Si, F$_{\mathrm{i}}$-Zn$_{\mathrm{Si}}$ associate, lowest-energy configuration for each charge state
functional: HSE
remark: the spin is unsure; a charge isn't stable at this strain
formation energy at -1% strain under [110] uniaxial stress relative to the unstrained crystal, charge state +1, energetically most favourable orientation, Fermi level at the valence band maximum: 87 meV